Computed values

We ran SCAN+rVV10 on substitutional Nb on the Ti site (Nb_Ti) (site 2 of 2) in Ta5Ti3C8 in C222, orthorhombic (1 out of 6) and found that its mean density of states in a window of roughly ±0.4 eV centred on EF is 0.293 states/eV per atom. We ran LDA on the CaHgBr2(11-20) surface in R-3m, rhombohedral (8.3 Å slab) and found that its surface energy is 0.26 J/m2. We ran r2SCAN+D3(BJ)+SOC on substitutional Sn on the Mg site (Sn_Mg) in ordered Mg0.5Zn0.5La2 in P4/mmm, tetragonal (1 out of 4) and found that its substitutional energy is -1.42 eV. When a neutral Sr monovacancy (V_Sr) in Sr2IrPt3Al4 in P-4m2, tetragonal (vs. pure elements, 30 atoms/cell) is calculated with PET-OMAD-S (machine-learned potential), the formation energy E_f is 3.16 eV. We ran SOGGA on ScTi3Co4Ni4 in Cm, monoclinic (remark: doubtful: it includes the strain energy of another functional's geometry) and found that its alloy formation enthalpy from the R3m parent compounds ScTi3Co8 and ScTi3Ni8 is 31.66 meV per atom. When lithium niobite in R3m, rhombohedral is calculated with HSE06, the formation energy from the elements is -2.47 eV atom⁻¹. We ran HSE06 on substitutional Mg on the Pd site (Mg_Pd) in VPd3 in Pm-3m, cubic (1 out of 24) and found that its mean density of states in a window of roughly ±0.4 eV centred on EF is 0.327 states/eV per atom, its electron spin polarization in an energy window around EF is 23.29 % and its maximum local spin moment is 2.034 Bohr magnetons. When the (110) surface of SrRhAuGa2 in P4/nmm (6.5 Å film) is calculated with r2SCAN, the surface energy is 1.11 J/m2. When Hf3Pd4Ge2Si2 in C2/m, monoclinic is calculated with r2SCAN, the unit-cell parameter a is 7.879 Å, the lattice parameter b is 13.22 Å and the c lattice constant is 3.981 Å. When substitutional Sb on the Te site (Sb_Te) (10-fold site) in Tl4PbTe3 in I4/mcm, tetragonal (16.7% Sb doping) is calculated with TM (remark: doubtful), the total spin moment per cell is 0.366 Bohr magnetons and the maximum local spin moment is 0.067 Bohr magnetons. When the hafnium germanate(100) surface in I41/amd, tetragonal (10.0 Å slab) is calculated with PBEsol, the electron affinity (EA) is 4.04 eV. When AgGaP2Se4S2 in C2, monoclinic is calculated with MACE-MPA-0+D3(BJ) (machine-learned potential), the compression modulus is 30 GPa.